DFT results

| compound | space group | case | theory | result |
|---|---|---|---|---|
| MnI2 | - | sheet | PBEsol+U | net moment 1.67 μB/atom |
| orthorhombic Nb<sub>3</sub>Ni<sub>2</sub>Al<sub>7</sub> | Fmmm | - | r2SCAN+rVV10 | density of states within about 0.4 eV of the Fermi level 0.874 states/eV per atom |
| monoclinic GeSiN<sub>2</sub>O | Cm | under uniaxial strain of +1% in the [010] direction | PBE | longest distance from O to its first shell of neighbours 1.779 Å; mean transverse strain -0.234 % |
| cubic KCuWCl<sub>6</sub> | F-43m | - | WC | density of states within about 0.2 eV of the Fermi level 0.753 states/eV per atom |